MoSi2(10-11) surface reaction SiHF3* → SiHF2* + F* (hexagonal crystal structure, Si-terminated slab)
functional: harmonic transition-state theory on RPBE//rev-vdW-DF2
remark: the surface itself rearranges; a pose with a barely broken bond is lower
log10 of the reverse rate constant in s⁻¹ at 300 °C, per site at unit coverages: 5.5